Computed values

r2SCAN+rVV10 predicts that a 6-layer stack of WSe2 in AbA BcB AbA BcB CaC AbA stacking (sites lettered from the bottom, anions in capitals) (remark: not checked against measurements) has a share of the conduction band minimum on layer 5 from the bottom of 8 % and a share of the conduction band minimum on layer 6 from the bottom of 2 %.